According to RPBE//rev-vdW-DF2, the reaction TiCpCl3* + Si* → TiCpCl2* + SiCl* on Si-terminated TiSi(210) (axes b < c < a) (remark: the saddle is only one stage's, and another may be higher; DFT didn't follow the whole path) has a ΔE‡ from the separately adsorbed reactants of 0.55 eV. At the harmonic transition-state theory on RPBE//rev-vdW-DF2 level, the reaction Cu(hfac)(cod)* → Cu(cod)* + hfac* on Al-terminated θ-CuAl2(001) precovered with 13.7 H per nm² (1.83 nm² cell, cod: 1,5-cyclooctadiene, hfac: hexafluoroacetylacetonate) (remark: the surface itself rearranges; the layer rearranges into a higher form than its reference, and a lower one may exist; an adsorbed state may be short-lived; it may split as it lands; the barrier may be too high, as the path starts above the reactants' lowest state; the saddle has no imaginary mode on a rigid slab; may include a further rebuilding of the surface; may be too fast, as any rise to the separated fragments isn't counted) shows a lg(k$_{fwd}$/s⁻¹) at 200 °C of 4.4, a lg(k$_{fwd}$/s⁻¹) at 300 °C of 5.8 and a lg(k$_{fwd}$/s⁻¹) at 400 °C of 6.7. At the r2SCAN level, VAl$_3$ (vanadium trialuminide) [#139] (D0₂₂, (001)[110] shear, other stress components relaxed) (remark: this method missed its lab check; run without spin, though a magnetic state lies lower at the highest stress; in r2SCAN an instability sets in before the peak) shows a theoretical shear strength at the first true-stress peak of 18.5 GPa and a theoretical strength as a fraction of the shear modulus (τ$_{th}$/μ) of 0.159. According to optB88-vdW//rev-vdW-DF2, the decomposition of surface-bound CH$_2$CHCH(CH$_2$)O to surface-bound CH$_2$CCH(CH$_2$)O and hydrogen adatom on Rh(100) (remark: not checked against measurements) has a reaction energy relative to isolated adsorbed species, without coadsorbate interactions of 0.30 eV. At the level of a collision-limit estimate on ωB97M-V//PBE0-D3(BJ), the gas-phase reaction TiCl(OMe)3 → Ti(OMe)3 + Cl (remark: not checked against measurements) shows a log10 of the upper-bound first-order rate constant (s⁻¹) in the high-pressure limit at 200 °C of -27.0, a log10 of the upper-bound first-order rate constant (s⁻¹) in the high-pressure limit at 300 °C of -19.2 and a log10 of the upper-bound first-order rate constant (s⁻¹) in the high-pressure limit at 400 °C of -13.7. At the HSE06 level, Mn on Ba's site in tetragonal BaTiO3 [P4mm] (remark: the perfect host is probably unstable at 0 K; a charge may not be stable; this method missed its lab check) shows a lowest value of q among the stable charge states of -1 e. At the r2SCAN level, N on O's site next to Si on Hf's site in HfZrO4 [Pc] (polar orthorhombic phase, Hf and Zr in alternate (001) planes, charge -1, at a 4-fold site of O, C1 symmetry, local vibrational mode: the 2nd highest of 3) (remark: its lab check passed, but had no case like this) shows a harmonic wavenumber ν̃ of 898 1/cm, a harmonic vibrational frequency with silicon-30 substituted for the defect's silicon-28 atom of 887 1/cm and a harmonic LVM frequency (defect nitrogen as ¹⁵N instead of ¹⁴N) of 897 1/cm. According to r2SCAN, the ($\mathrm{H_{i}}$–$\mathrm{B_{In}}$) defect complex in zinc-blende indium(III) phosphide [#216] (charge -1, C3v symmetry, local vibrational mode: the 2nd highest of 7 found about its light atoms, a bend or wag of H across its bond to B, 2-fold degenerate) (remark: the defect has a further local mode, which wasn't calculated) has a fractional contribution of the defect's hydrogen atom to the kinetic energy of the mode of 0.97. According to RPBE//rev-vdW-DF2, the elementary step CH$_3$Cl* → CH$_3$* + Cl* at the Al/Ru-terminated (110) surface of RuAl has an E$_{TS}$ − E$_{IS}$, with the adsorbed reactant as initial state of 0.79 eV and an energy of the activated complex relative to the reactant in the gas phase of 0.69 eV. At the HSE06 ΔSCF on r²SCAN geometries level, an In atom (with a share of the trapped electrons; neighbours O at 2.14, 2.17, 2.24 and 2.24 Å; nearest metal In at 3.09 Å; 1.69 Å from the defect) at an O vacancy (charge 0; the missing O was bonded to 4 In; nearest metals In at 1.7 Å, In at 2.0 Å, In at 2.3 Å, In at 2.7 Å and In at 3.4 Å) in a-In$_2$O$_3$ (remark: not checked against measurements; a learned potential made the glass) shows an In 3d chemical shift in binding energy, referenced to the average of all In sites in the defect-free film of -0.21 eV. According to RPBE on rescaled r²SCAN geometries, cleavage along a (111) plane decorated with H interstitials in Ir (iridium) [#225] (31.27 H atoms/nm² (2 per primitive in-plane cell), charge-neutral supercell, cleaved between atomic layers 2.22 Å apart) (remark: the guests by themselves already part the crystal) has a change in relaxed cleavage energy per hydrogen atom (energy of segregation from the crystal to the cleaved surface, negative means embrittlement) of -1.01 eV and a relative change in relaxed work of separation with respect to the pure crystal of -118.2 %. At the r²SCAN+rVV10//rev-vdW-DF2 level, the splitting of surface-bound SiH$_3$CH$_3$ into adsorbed SiH$_2$CH$_3$ and one hydrogen adatom on the silicon-terminated (112) face of tetragonal MoSi$_2$ precovered with 16.9 fluorine atoms per square nanometer (simulation cell of 1.24 nm² in the surface plane) (remark: the same calculation in rev-vdW-DF2 missed its lab check on clean surfaces' barriers; the layer has a lower arrangement that the search missed; the surface itself rearranges; the layer rearranges into a higher form than its reference, and a lower one may exist; may include a further rebuilding of the surface; only an estimate, as no saddle converged; it binds differently on the clean surface) shows a coverage-induced shift of the transition-state energy from its clean-surface value, both relative to the gas phase of 1.18 eV. At the ωB97M-V//ωB97X-D3(BJ) level, the protolytic elimination of HCl from InClI$_2$ + HI to form InI$_3$ in the gas phase (remark: this method missed its lab check on activation energies) shows a Δ‡H at 298 K (singlet PES, referenced to separated reactants) of -8.6 kJ mol⁻¹. According to ωB97M-V/C-PCM//B3LYP-D4, the aqueous reaction Si(NH$_2$)$_2$(OH)-NHSiH$_3$ + F⁻ (Si–N cleavage, SiN_x cluster model) (6 additional explicit water molecules, 1 M etchant, associative mechanism) (remark: this method missed its lab check) has a Gibbs energy change ΔG for forming the prereaction complex from the separated reactants at 25 °C of 23.8 kJ mol⁻¹, a ΔG of TS1 for Si-F bond formation at 25 °C with respect to the separate reactants of 40.2 kJ mol⁻¹, a relative free energy ΔG of the adduct IM1 at 25 °C (separated reactants taken as zero) of 29.5 kJ mol⁻¹, a relative Gibbs energy of TS2 (hydrogen transfer, 25 °C, separated reactants as zero) of 58.0 kJ mol⁻¹, a Gibbs free energy of the second intermediate (adduct) relative to the separated reactants at 25 °C of 61.4 kJ mol⁻¹ and a product-complex free energy at 25 °C, referenced to the free reactants of -7.7 kJ mol⁻¹. According to r2SCAN, interstitial H in amorphous Sn-Zn oxide (Sn:Zn = 1:2) (154-atom sample no. 1) (remark: a learned potential made the glass; not checked against measurements; the RPA puts such levels lower in energy) has a thermodynamic transition level (+1/-1) below E$_C$ (most favorable site per charge state, only hydride configurations at q = -1) of -0.87 eV. At the r2SCAN level, the ($\mathrm{Li_{Al}}$–$\mathrm{Hf_{Al}}$) defect complex in wurtzite aluminum nitride (energetically preferred configuration in each charge state) (remark: not checked against measurements) shows a defect relaxation volume for q = 0 of 10.2 Å^3, a strain derivative of the formation energy in charge state 0 under tensile biaxial strain in the (001) plane of -300 meV/%, a lowest slope of formation energy vs. tensile strain among defect orientations, uniaxial stress along [100], charge 0 of -121 meV/% and a maximum ∂E$_{form}$/∂ε over orientations, uniaxial tension along [100] with lateral relaxation, charge state 0 of -96 meV/%. At the r2SCAN level, zinc blende GaN co-doped with 25% Mg and 25% Sn on the cation sites (σ = 0, single SQS configuration, Ga$_{24}$Mg$_{12}$Sn$_{12}$N$_{48}$) (remark: not checked against measurements) shows a lattice constant a of 4.659 Å. At the PBEsol on HSE06 geometries level, the ($\mathrm{V_{O}}$–$\mathrm{Hf_{Al}}$) defect complex in alpha-aluminium oxide (charge -2, spin 1/2, about C1 symmetry, nucleus: Al with 3 O at 1.78 to 1.88 Å, 2.57 Å from the atom with the most spin) shows a quadrupole coupling constant C$_Q$(²⁷Al) of -13.8 MHz and a Voronoi atomic spin population ρ of 0.052 electrons. According to HSE06 on r²SCAN geometries, an H atom (of a hydroxyl; nearest O at 0.967 and 2.08 Å; its O has Zn at 2.00 Å (which has 3 O), In at 2.08 Å (6 O)) at interstitial H (charge -1; as a hydroxyl; nearest metals Zn at 2.5 Å, In at 2.5 Å, Zn at 2.5 Å, In at 2.6 Å and Zn at 2.6 Å) in amorphous InGaZnO$_4$ generated with a cooling rate of 3 K/ps (remark: such values missed their lab check, which had only other elements; a learned potential made the glass; it may ionize in a larger cell; metals trap two of the electrons, and in HSE06 such forms are almost never as stable as charge +1; includes a lasting rearrangement of the glass) has a ²H quadrupolar coupling constant (C_Q) of 0.290 MHz and an EFG asymmetry parameter η of 0.08. At the rev-vdW-DF2 level, an ordered monolayer of the carboxylic acid C13H23F3O2 (R-COOH → RCOO* + ½ H2, R = 12,12,12-trifluorododecyl) on bare Ag(111) (remark: this kind of calculation missed its lab check) shows a packing density with the lowest energy per molecule among 3.47, 3.97 and 4.63 of 3.97 molecules/nm². At the ωB97M-V//r²SCAN+rVV10 level, the reaction N2H4 → NHNH2* + H* (dissociative adsorption) on GaAs(110) surface without adsorbates (1.35 nm² slab cell) (remark: not checked against measurements) shows an adsorption energy before reaction, E(adsorbed) − E(separated) of -1.41 eV and a reaction energy with the separated reactants as the zero of energy, to the product of -0.51 eV. According to ωB97X-D3(BJ), gaseous TiCl4(AsH3)⁻ (doublet, in loosely held pieces, anion of: (arsine)tetrachlorotitanium) has a zero-point energy E$_{ZP}$ of 0.769 eV. At the PBEsol on HSE06 geometries level, the ($\mathrm{Cd_{Ga}}$–$\mathrm{Al_{Ga}}$) defect complex in wurtzite gallium(III) nitride [#186] (charge 0, spin 1/2, about Cs symmetry, nucleus: N with 3 Ga at 1.90 to 1.92 Å and 1 Cd at 2.14 Å, 3.55 Å from the atom with the most spin, mean of 2 alike) shows a ¹⁴N isotropic hyperfine coupling constant of 1.20 MHz, a dipolar hyperfine coupling T of ¹⁴N (A∥ = A$_{iso}$ + 2T) of 2.62 MHz, a ¹⁴N NQCC of -0.80 MHz and a Voronoi atomic spin population ρ of 0.051 electrons. According to r²SCAN ΔSCF, a Ga atom (neighbours O at 1.86, 1.88, 1.90, 2.00 and 2.15 Å; nearest metal Ga at 2.96 Å; 2.19 Å from the defect) at an O vacancy (charge +2; the missing O was bonded to 3 In and 1 Ga; nearest metals In at 2.0 Å, In at 2.0 Å, Ga at 2.2 Å, In at 2.6 Å and Ga at 3.7 Å) in amorphous indium-gallium oxide (3:1 In:Ga) (remark: not checked against measurements; a learned potential made the glass; without the cell's charged background, about 0.2 eV higher per unit of positive charge) has a Ga 2p chemical shift in binding energy, referenced to the average of all Ga sites in the defect-free film of 0.08 eV. According to r2SCAN, a Ga atom (bonded to 4 O; 2.13 Å from the defect) at an O vacancy (charge +2; the missing O was bonded to 2 Ga and 1 Zn; nearest metals Zn at 1.8 Å, Ga at 2.1 Å, Ga at 2.6 Å, Zn at 3.0 Å and Ga at 3.3 Å) in amorphous gallium-zinc oxide (2:1 Ga:Zn) (remark: not checked against measurements; a learned potential made the glass; without the cell's charged background, about 0.2 eV higher per unit of positive charge; with the core hole its sign may differ) has a Ga 1s binding energy shift in the initial-state approximation, relative to the Ga mean in the pristine film of 0.65 eV and an initial-state gallium 1s core-electron binding energy minus that of the same atom without the defect of 0.39 eV. At the PBEsol level, NiSi [Pnma] (MnP-type structure, axes b < a < c, in uniaxial strain normal to (001), lateral lattice held) (remark: not well converged with the k-mesh, so an early peak may not be real; past the first instability in r2SCAN) shows a true tensile stress at 12% strain of 19.9 GPa, a true tensile stress at 15% strain of 21.8 GPa and a true tensile stress at 16.9% strain of 21.9 GPa. At the HSE06 level, a vanadium atom occupying a La lattice site in hexagonal lanthanum(III) oxide (charge +1, spin 1/2, about Cs symmetry, nucleus: O with 1 V at 1.83 Å and 3 La at 2.41 Å, 1.83 Å from the atom with the most spin) shows a ¹⁷O A-tensor eigenvalue of smallest magnitude of 8.65 MHz, an oxygen-17 hyperfine interaction tensor eigenvalue with the middle absolute value of 9.43 MHz, a ¹⁷O principal hyperfine coupling constant (largest in magnitude) of -18.2 MHz and a core-polarisation term of the isotropic ¹⁷O HFCC of 3.92 MHz. At the B2GP-PLYP-D3(BJ)//ωB97X-D3(BJ) level, the gas-phase dissociative electron attachment e⁻ + Nb(SiMe3)Cl4 → NbCl4 + SiMe3⁻ (remark: not checked against measurements) shows a thermodynamic energy threshold E$_{thr}$ at 0 K of 1.03 eV. According to r²SCAN+rVV10, the reaction Ta-N-H* + AlMe3 → Ta-N-AlMe2* + CH4 (next cycle's ligand exchange; following N-H* + TaCl5 → N-TaCl4* + HCl and then N-TaCl4* + NH3 → N-TaCl3(NH2)* + HCl and then N-TaCl3(NH2)* + NH3 → N-TaCl2(NH2)2* + HCl and then N-TaCl2(NH2)2* + NH3 → N-TaCl(NH2)3* + HCl and then N-TaCl(NH2)3* + NH3 → N-Ta(NH2)4* + HCl; the grafted Ta is bonded to one NH of the surface) on β-Si$_3$N$_4$(0001) terminated with 6.0 NH$_2$ and 6.0 NH groups per nm² (periodic cell with a 1.50 nm² cross section) (remark: this method missed its lab check on barriers) has an activation barrier from an intermediate of 1.15 eV, a transition-state energy relative to the separated reactants of -0.60 eV and a reverse activation energy relative to the adsorbed products of 1.83 eV. According to HSE06-D3(BJ)//r²SCAN+rVV10, the reaction Ta-O-H* + SiH3(NiPr2) → Ta-O-SiH3* + HNiPr2 (next cycle's ligand exchange; following O-H* + TaCl5 → O-TaCl4* + HCl and then O-TaCl4* + H2O → O-TaCl3(OH)* + HCl and then O-TaCl3(OH)* + H2O → O-TaCl2(OH)2* + HCl and then O-TaCl2(OH)2* + H2O → O-TaCl(OH)3* + HCl and then O-TaCl(OH)3* + H2O → O-Ta(OH)4* + HCl; the grafted Ta is bonded to one O and one OH of the surface) on hydroxylated α-cristobalite SiO$_2$(101) (single silanols, 4.9 OH/nm²) (periodic cell with a 1.63 nm² cross section) (remark: r2SCAN+rVV10 missed its lab check on barriers; a barrierless path may exist; a higher saddle may lie on the way; the saddle covers only a later part of the step; the saddle covers only part of the step) has a reverse activation energy relative to the adsorbed products of 0.41 eV. According to harmonic transition-state theory on r²SCAN+rVV10//rev-vdW-DF2, the reaction Ru(cymene)(chd)* + O* → Ru(cyclo[CH2CHCHCHCHCH])(cymene)* + OH* on Ru(0001) precovered with 5.0 O per nm² (1.59 nm² cell, chd: 1,3-cyclohexadiene, cymene: p-cymene) (remark: the same calculation in rev-vdW-DF2 missed its lab check on clean surfaces' barriers; may be too fast, as any rise to the separated fragments isn't counted) has a lg(k$_f$/s⁻¹) at 200 °C, site-normalised, unit coverages of 0.1, a lg(k$_f$/s⁻¹) at 300 °C, site-normalised, unit coverages of 2.4 and a lg(k$_f$/s⁻¹) at 400 °C, site-normalised, unit coverages of 4.1. At the rev-vdW-DF2 level, the reaction Al(C2H5)F* → Al(C2H5)* + F* on Al-terminated NiAl(100) (remark: this method puts whole depositions too far uphill) shows a reaction energy relative to isolated adsorbed species, without coadsorbate interactions of -0.38 eV.